Calculated properties

Compound & Case & Theory & Remark & Result \\
\hline
gas-phase reaction Ga(SiH3)3 → Ga(SiH3)2 + SiH3 & - & a collision-limit estimate on r²SCAN-D4//PBE0-D3(BJ) & not checked against measurements & log10(k∞,max/s⁻¹) at 200 °C -10.0; log10(k∞,max/s⁻¹) at 300 °C -5.0; log10(k∞,max/s⁻¹) at 400 °C -1.5 \\
gas-phase reaction Mo(PF3)3 → Mo(PF3)2 + PF3 & - & a collision-limit estimate on CCSD(T)//PBE0-D3(BJ) & not checked against measurements; a ground state's spin is unsure & log10(k∞,max/s⁻¹) at 400 °C 0.0 \\
gas-phase reaction LaCp2(tBu) → LaCp2 + tBu & - & a collision-limit estimate on r²SCAN-D4//PBE0-D3(BJ) & not checked against measurements & log10(k∞,max/s⁻¹) at 200 °C -1.1; log10(k∞,max/s⁻¹) at 300 °C 2.7; log10(k∞,max/s⁻¹) at 400 °C 5.5 \\
the gas-phase reaction Bi(CF3)3 → Bi(CF3)2 + CF3 & - & a collision-limit estimate on ωB97M(2)//PBE0-D3(BJ) & not checked against measurements & log10(k∞,max/s⁻¹) at 200 °C -2.1; log10(k∞,max/s⁻¹) at 300 °C 1.7 \\
gas-phase reaction [ZnMeI]2 → 2 ZnMeI & - & a collision-limit estimate on ωB97M-V//PBE0-D3(BJ) & not checked against measurements & log10(k∞,max/s⁻¹) at 200 °C 10.7; log10(k∞,max/s⁻¹) at 300 °C 11.8; log10(k∞,max/s⁻¹) at 400 °C 12.6 \\
gas-phase reaction AuMe3(CNMe) → AuMe3 + CNMe & CNMe: methyl isocyanide & a collision-limit estimate on CCSD(T)//PBE0-D3(BJ) & not checked against measurements & log10(k∞,max/s⁻¹) at 200 °C 3.4; log10(k∞,max/s⁻¹) at 300 °C 6.0; log10(k∞,max/s⁻¹) at 400 °C 7.8 \\
the gas-phase reaction Re(SiH3)(CO)5 → Re(CO)5 + SiH3 & - & a collision-limit estimate on r²SCAN-D4//PBE0-D3(BJ) & not checked against measurements & log10(k∞,max/s⁻¹) at 200 °C -10.6; log10(k∞,max/s⁻¹) at 300 °C -5.6; log10(k∞,max/s⁻¹) at 400 °C -2.0 \\
the gas-phase reaction Mn(Me-amd)2 → Mn(Me-amd) + Me-amd & Me-amd: N,N'-dimethylacetamidinato & a collision-limit estimate on r²SCAN-D4//PBE0-D3(BJ) & not checked against measurements & log10(k∞,max/s⁻¹) at 200 °C -19.0; log10(k∞,max/s⁻¹) at 300 °C -12.1; log10(k∞,max/s⁻¹) at 400 °C -7.3 \\